With RPBE ΔSCF on r2SCAN+rVV10 geometries, we obtain for a surface Ni atom (bonded to 9 Ni, and to N of the adsorbate; 0.1 Å above the adsorbate-free surface's top heavy atom) beside the adsorbed product of the step NH3 → NH2* + H* (NH3 dissociates at a bond to H) on bare Ni(111) slab (coverage 1.20 per nm²) (remark: its calibration, in a metal, may not carry over; the product may have lower forms; about the mean of a spin-split line) a binding energy of the Ni 2p3/2 photoemission line (zero at the Fermi level, calibrated using one measured line) of 852.25 eV.
Calculations on the reaction Sr-O + NH3 → Sr-NH2 + H-O of one molecule with one Sr-O bond in SrTiO3 (amorphous) (at one 2.5 Å bond picked as typical, with the attacked Sr bonded to 8 O, and the leaving O to 1 Ti and 4 Sr at angles of 87°, 95°, 104° and 105° to the bond) with PBE0-D3(BJ) on r2SCAN+rVV10 geometries (remark: barely checked against measurements; a learned potential made the glass; other bonds change too; probably about 0.2 eV too low, to judge by coupled cluster on molecules; the search is unsure in glasses with a metal; includes the molecule's move from another atom, where it may react more easily; the attacked bond doesn't fully break) yield a reaction barrier measured from the molecule's most stable state beside the bond of 1.48 eV.
Calculations on the point defect Na(Ga) in GaInZnO4 (space group R3m) (ordered model, charge -2, no free-carrier scattering, 1e20 defects/cm³) with HSE06 (partly with r2SCAN force constants) + T-matrix and Boltzmann transport (remark: the same calculation in r2SCAN missed its lab check on dopants that give free carriers; the real, disordered material conducts heat much less well) yield an average defect scattering rate of 1.5 THz phonons from mass contrast alone of 0.21 ns⁻¹ and an average defect scattering rate of 4 THz phonons from mass contrast alone of 2.8 ns⁻¹.
With BEEF-vdW on rev-vdW-DF2 geometries, we obtain for an ordered monolayer of the phosphonic acid C12H27O3P (R-PO(OH)2 → RPO3H* + ½ H2, R = dodecyl) on bare WC(0001), ending in W (4.55 molecules per nm², 1 per cell) (remark: this kind of calculation missed its lab check; such changes were mostly too negative) an overlayer-induced change in work function ΔW of -2.77 eV.